BaLaZnRuO6 (P1)
functional: r²SCAN
net magnetization: 0.0 μB per atom

Cs2MgHgF6 (Fm-3m)
functional: PBE0
net magnetization: 0.0 μB per atom

Gd₂Ir₃Ga (R3̄m, no. 166)
functional: PBE
net magnetization: 0.0 μB per atom

KPt₂O₆ (P3̄1m, no. 162)
functional: r²SCAN
net magnetization: 0.3 μB per atom

sodium orthogermanate (Na₄GeO₄) (P4̄3m, no. 215)
functional: PBEsol
net magnetization: 0.0 μB per atom

Y₃Mn₂Si₃ (Cmcm, no. 63)
functional: r²SCAN
net magnetization: 0.0 μB per atom

ZnBe2CrN4 (Pc)
functional: r²SCAN
net magnetization: 0.0 μB per atom

Li₂Mg₂V₃F₁₂ (P3̄1m, no. 162)
functional: r²SCAN+U
remark: the magnetic order is undecided
net magnetization: 0.2 μB per atom